{"compound": "bare, unpassivated (-111) surface of the monoclinic polymorph of HfO2", "system": "O atom (bonded to C, and to Hf of the surface; one of 2 alike) of intact adsorbed CO2, surface coverage 0.76 nm⁻²", "method": "r2SCAN ΔSCF on r2SCAN+rVV10 geometries", "remark": "its lab check passed, but had no case like this", "core-level O 1s binding energy (from the vacuum level of the adsorbate-free surface, calibrated to one measured line) [eV]": 536.73, "core-level O 1s binding-energy shift (relative to the substrate's own line) [eV]": 1.24, "initial-state part of the O 1s shift (relative to the substrate's own line) [eV]": 0.17, "final-state (screening) part of the O 1s shift (relative to the substrate's own line) [eV]": 1.07}
{"compound": "w-ZnO:Ca with Ca at 8.33% of cation sites", "system": "(0001) film, -1% biaxial strain, one Zn44Ca4O48 SQS", "method": "LDA", "remark": "not checked against measurements", "electromechanical coupling kt² [%]": 8.1}
{"compound": "surface dissociation step SiF2N(CH3)2* + * → SiFN(CH3)2* + F* on Co/Si-terminated CoSi(100)", "method": "harmonic transition-state theory on optB88-vdW//rev-vdW-DF2", "remark": "the same calculation in rev-vdW-DF2 missed its lab check on barriers", "log10 of the forward rate constant in s⁻¹ (200 °C)": -0.1, "log10 of the forward rate constant in s⁻¹ (300 °C)": 2.1, "log10 of the forward rate constant in s⁻¹ (400 °C)": 3.7, "log10 of the backward rate constant in s⁻¹ (300 °C, per site at unit coverages)": 10.0}
{"compound": "SiHCl3 adsorbed on the clean β-Ga2O3(010) surface", "system": "0.73 intact molecules per nm²", "method": "ωB97M-V//r2SCAN+rVV10", "remark": "not checked against measurements; the surface is metastable, as it has a lower form; at best metastable, as a reacted form is lower in r2SCAN+rVV10", "adsorption energy (negative if bound) [eV]": -2.03}
{"compound": "single ruthenium adatom on Mo(110) whose surface layer is a quarter Pt", "method": "transition-state theory on r2SCAN+rVV10", "remark": "not checked against measurements; the added element's arrangement is assumed; the prefactor is assumed, and may be tenfold off", "rate per path of exchange with a surface atom (25 °C) [s⁻¹]": 5.7e-05, "rate per path of exchange with a surface atom (100 °C) [s⁻¹]": 0.11, "rate per path of exchange with a surface atom (250 °C) [s⁻¹]": 640, "rate per path of exchange with a surface atom (400 °C) [s⁻¹]": 78000}
{"compound": "ZrO2 (polar orthorhombic Pca2₁) doped with Be on 6.25% of the cation sublattice and charge-balanced by vacancies on 3.12% of O sites", "system": "unstressed, one Zr30Be2O62 special quasi-random structure, single-domain, long axis labelled 1, positive 3 along the polarization relative to the fluorite parent phase", "method": "r²SCAN", "remark": "not checked against measurements", "piezoelectric constant e33 [C/m²]": -0.82, "piezoelectric constant e31 [C/m²]": -1.40, "piezoelectric constant e32 [C/m²]": -1.29, "piezoelectric constant e15 [C/m²]": -0.21, "piezoelectric constant e24 [C/m²]": 0.58}
{"compound": "amorphous In-Ga-Zn-O (In:Ga:Zn = 3:2:1)", "system": "O atom (bonded to 1 In and 2 Ga at 1.83 to 2.24 Å), pristine, quenched model 1", "method": "r2SCAN with semicore states", "remark": "such values missed their lab check; a learned potential made the glass", "quadrupole coupling C_Q of ¹⁷O [MHz]": 4.17}
{"compound": "Ti-doped polar orthorhombic Hf0.5Zr0.5O2 (Pca2₁) with Ti on 6.25% of cation sites", "system": "single-domain (001) epitaxial film at +1% in-plane biaxial strain, single Hf15Zr15Ti2O64 SQS, 1 ∥ long axis, 3 ∥ polarization defined relative to the fluorite phase", "method": "LDA", "remark": "not checked against measurements", "elastic constant C44 [GPa]": 86, "elastic constant C55 [GPa]": 82, "elastic constant C66 [GPa]": 123}
{"compound": "otherwise Cl-covered Si(001)-2×1", "system": "reaction SiH4(g) → SiH3* + H* (dissociative adsorption) at the two atoms of one dimer (bare Si and bare Si), 2.36 nm² cell", "method": "transition-state theory on RPBE//r2SCAN+rVV10", "remark": "r2SCAN+rVV10 missed its lab check on barriers", "log10 of the rate of crossing the barrier in s⁻¹ (from the gas at 1 Torr, per free site, 400 °C)": 0.4, "log10 of the rate of crossing the barrier in s⁻¹ (from the gas at 1 Torr, per free site, 600 °C)": 1.0, "log10 of the rate of crossing the barrier in s⁻¹ (from the gas at 1 Torr, per free site, 800 °C)": 1.4, "log10 of the rate of crossing the barrier in s⁻¹ (from the gas at 1 Torr, per free site, 1000 °C)": 1.7}
{"compound": "W (110), bare", "system": "reaction Zr(NMe2)4 → Zr(NMe2)3* + NMe2* (Zr(NMe2)4 = tetrakis(dimethylamido)zirconium) at a full inhibitor layer of acetic acid (bound by AcOH → C2H3O2* + ½ H2; 7.4 per nm²), less one molecule per cell,, 1.48 nm² periodic slab model", "method": "optB88-vdW//r2SCAN+rVV10", "remark": "not checked against measurements; a higher saddle may lie on the way; from a constrained structure, not a true saddle; the inhibitors move aside, over an unknown barrier", "transition-state energy (relative to the separated reactants) [eV]": 2.49, "activation barrier (from the adsorbed state) [eV]": 3.22, "shift of the transition-state energy by the inhibitor (inhibited less uninhibited surface, each at its best site) [eV]": 5.61}
{"compound": "the gas-phase reaction Al(N(CH3)2)2(CH3O) → Al(N(CH3)2)(CH3N)(CH3O) + CH3", "method": "a collision-limit estimate on CCSD(T)//PBE0-D3(BJ) with Lindemann falloff", "remark": "not checked against measurements", "log10 of an upper bound on the rate constant in s⁻¹ (300 °C, in 100 Pa of N2)": -13.4}
{"compound": "gas-phase reaction Mg(NEt2)2 → Mg(NEt2) + NEt2", "method": "r2SCAN-D4//PBE0-D3(BJ)", "remark": "not checked against measurements", "bond dissociation enthalpy at 298 K [kJ/mol]": 271.3}
{"compound": "reaction 3/2 [RhCl(PF3)2]2(g) + 11/2 SiH4(g) → Rh3Si4(s) + 6 PF3(g) + 3/2 SiCl2(g) + 11 H2(g)", "method": "ωB97M(2) with measured sublimation enthalpies and rev-vdW-DF2's formation energy of the solid", "remark": "the same calculation in ωB97M-V missed its lab check", "reaction enthalpy at 298 K [eV]": -2.41}
{"compound": "isolated Ge⁰–Ba⁰ atom pair", "system": "lowest state found, referenced to the free atoms", "method": "scalar-relativistic Hartree-Fock", "remark": "not checked against measurements", "interaction energy (2.2 Å apart) [eV]": 2.727, "interaction energy (2.4 Å apart) [eV]": 0.879, "interaction energy (2.6 Å apart) [eV]": -0.439}
{"compound": "reaction RhH(PF3)4(g) + AlCl3(g) + H2(g) → RhAl(s) + 4 PF3(g) + 3 HCl(g)", "method": "ωB97M(2) with measured sublimation enthalpies and rev-vdW-DF2's formation energy of the solid", "remark": "the same calculation in ωB97M-V missed its lab check", "reaction enthalpy at 298 K [eV]": 3.10}
{"compound": "layered hexagonal (held flat) Zn0.67Mg0.33O with Ge on 2.08% of the cation sites and compensating vacancies on 2.08% of the cation sites", "system": "stress-free, one quasi-random Zn30Mg16GeO48 cell", "method": "HSE06 on r2SCAN+rVV10 geometries", "remark": "not checked against measurements", "energy relative to the wurtzite phase [meV per formula unit]": 48.3}
{"compound": "gas-phase dissociative ionization e⁻ + MoCpBr2 → MoBr2⁺ + Cp + 2 e⁻", "method": "r2SCAN-D4//ωB97X-D3(BJ)", "remark": "not checked against measurements", "thermochemical threshold energy at 0 K [eV]": 12.01}
{"compound": "H adlayer on the Si-terminated CoSi2(111) surface", "system": "periodic surface cell of 1.12 square nanometres", "method": "rev-vdW-DF2", "remark": "lies above a mixture of thinner and denser layers in rev-vdW-DF2", "work function (8.1 per nm²) [eV]": 4.48, "mean Bader charge per adsorbate (8.1 per nm²) [e]": -0.44}
{"compound": "electron-impact ion-pair formation from gas-phase FeBr(CO)4 giving Fe(CO)4⁺ and Br⁻", "method": "PBE0-D3(BJ)//ωB97X-D3(BJ)", "remark": "not checked against measurements; a ground state's spin is unsure", "thermochemical threshold energy at 0 K [eV]": 6.68}
{"compound": "gas-phase dissociative ionization e⁻ + ZnMe2(PH3) → ZnMe2⁺ + PH3 + 2 e⁻", "method": "r2SCAN-D4//ωB97X-D3(BJ)", "remark": "not checked against measurements", "thermochemical threshold energy at 0 K [eV]": 8.83}
{"compound": "single Cl-for-Ti substitution 4.2 Å deep in the Si-terminated C49-TiSi2(021) slab", "system": "axes a < c < b, Cl relaxes off the site", "method": "rev-vdW-DF2", "remark": "this method missed its lab check on pure metals; the real surface would probably be partly covered by its own adatoms; reference state: a host atom moved far off its site", "segregation energy (from the like site 4.5 Å deep, negative if this site is favored) [eV]": 0.78}
{"compound": "WO3(001) (monoclinic, clean surface)", "system": "ordered monolayer of the sulfonic acid C6H6O3S (R-SO3H → RSO3* + H*, R = phenyl, H* on a surface anion), 3.69 × 10¹⁴ molecules/cm², 2 per cell", "method": "rev-vdW-DF2", "remark": "this kind of calculation missed its lab check; protons moved, so the layer isn't quite the equation's product", "monolayer thickness (from the uncoated surface's top atom to the molecules', not counting H) [Å]": 4.9}
{"compound": "pristine RuAl(110)", "system": "C atom (in C14H17Ru; bonded to 2 C and Ru, and to Ru of the surface) of reacted Ru(EtCp)2 (split into C14H17Ru (on Al and Ru) and H (on Ru)), surface coverage 1.00 nm⁻²", "method": "PBEsol ΔSCF on r2SCAN+rVV10 geometries", "remark": "its lab check passed, but had no case like this; other products may be lower", "core-level C 1s binding energy (from the Fermi level, calibrated to one measured line) [eV]": 284.54}
{"compound": "one Cl atom replacing one O atom in amorphous Ga-Zn oxide (Ga:Zn atomic ratio 1:5)", "system": "O site, original bond lengths 1.84 Å (Ga) and 1.96, 2.06, 2.15 Å (Zn)", "method": "HSE06 (relaxed in HSE06)", "remark": "a learned potential made the glass; not checked against measurements; one site in one model", "reaction energy of filling the O vacancy (negative if favourable) (from ½Cl2, charge 0 when empty and +1 when filled, Fermi level at the conduction band minimum) [eV]": -1.46, "reaction energy of filling the O vacancy (negative if favourable) (from ½Cl2, charge +2 when empty and +1 when filled, Fermi level at the conduction band minimum) [eV]": -3.21}
{"compound": "substitutional nitrogen impurity (N_O) in amorphous In-Ga-Zn-O of composition In:Ga:Zn = 1:4:1", "system": "O site, d(Ga–O) = 1.88, 1.89, 2.00 Å in the defect-free cell", "method": "HISS", "remark": "a learned potential made the glass; not checked against measurements, and a related check on crystals missed; one site in one model; may include the glass's own relaxation; includes a lasting rearrangement of the glass", "transition level below conduction band (+1/-1) [eV]": 1.91, "transition level above valence band (+1/-1) [eV]": 2.08}
{"compound": "Ru(0001), with a quarter layer of O in hcp hollows (2×2)", "system": "C atom (bonded to 2 H, O and C) of intact adsorbed BuOH, coverage 0.99 per nm²", "method": "RPBE ΔSCF on r2SCAN+rVV10 geometries", "remark": "its lab check passed, but had no case like this", "core-level C 1s binding energy (from the Fermi level, calibrated to one measured line) [eV]": 286.16}
{"compound": "the reaction SiFCH3* → SiCH3* + F* on Ir(111)", "method": "r2SCAN+rVV10//rev-vdW-DF2", "remark": "the same calculation in rev-vdW-DF2 missed its lab check", "activation barrier from the adsorbed reactant [eV]": 1.08}
{"compound": "melt-quenched amorphous InGaZnO4 (quench rate 3 K/ps)", "system": "Ga atom (with a share of the trapped electrons; neighbours O at 1.84, 1.87 and 1.89 Å; nearest metal In at 2.82 Å; 1.68 Å from the defect) at an O vacancy (charge 0; the missing O was bonded to 1 In and 2 Ga; nearest metals Ga at 1.7 Å, In at 1.9 Å, Ga at 2.4 Å, In at 3.3 Å and Ga at 3.4 Å)", "method": "r2SCAN ΔSCF", "remark": "not checked against measurements; a learned potential made the glass", "core-level Ga 2p binding-energy shift (relative to its element's mean in the defect-free film) [eV]": -0.41}
{"compound": "β-Si3N4(0001) with 6.0 NH2 and 6.0 NH per nm²", "system": "etch step (*N)2SiF2 + HF(g) + MeOH(g) → (*N)SiF3 + *NH + CH3OH(g) (HF breaking the Si-N back bond, with MeOH as the proton's relay; once the site has reacted with 1 HF; the site also has a dative bond to *NH2), 1.50 nm² cell", "method": "RPBE//r2SCAN+rVV10", "remark": "r2SCAN+rVV10 missed its lab check on barriers; a lower adsorbed state, with the proton already passed, may exist; a lower path may exist", "activation barrier (from the adsorbed state) [eV]": 1.75}
{"compound": "free-standing (01-11) film of 6 cation layers cut from hexagonal (P-3m1) La2O3", "system": "3.9 × 3.9 × 6.1 Å cell setting, 2×1 lateral supercell, uptake of 1 H2O per 55 Å² of each surface", "method": "one-shot HSE06 on r2SCAN+rVV10 orbitals and geometries", "remark": "not checked against measurements; sensitive to the arrangement of H", "change in ionisation energy from the bare film (from the bulk band edge, mean of both faces) [eV]": 0.09}
{"compound": "product complex of the gas-phase reaction Hf(CH3O)(MeCp)2(CH3) + B(OH)(OSiH3)2 → Hf(OB(OSiH3)2)(MeCp)2(CH3) + CH3OH", "system": "singlet; second reactant: a molecular model of boron's hydroxyl; surface modeled: silica", "method": "ωB97M-V//ωB97X-D3(BJ)", "remark": "not checked against measurements", "enthalpy at 298 K relative to the separated reactants [kJ/mol]": -59.5}
{"compound": "porous methylated silica glass (SiCOH) containing two CH3 groups per three Si (modeled by Si27C18O45H54)", "system": "reaction Si-O + HF → Si-F + H-O of one molecule with one Si-O bond, a single typical 1.63 Å bond between the attacked Si (bound to 3 O, 1 C) and the leaving O (bound to 2 Si, bond angle 133°)", "method": "r2SCAN+rVV10", "remark": "barely checked against measurements; the glass is a bond-switching model; probably about 0.2 eV too low, to judge by coupled cluster on molecules", "transition-state energy (relative to the free gas and the empty glass) [eV]": 0.88, "activation barrier (from the molecule's lowest state beside the bond) [eV]": 1.34}